DFT results

1. CaMn2P2 (space group #164), +0.75% uniaxial strain along [0001]: TPSS (remark: doubtful) energy relative to the unstrained cell 0.378 meV/atom, uniaxial stress, positive in tension 1.111 GPa
2. In2Ga2S3Se (space group Cm), +2% biaxial strain in the (100) plane: SevenNet-0+D3(BJ) (machine-learned potential) energy relative to the unstrained cell 6.024 meV/atom, mean in-plane stress, positive in tension 1.876 GPa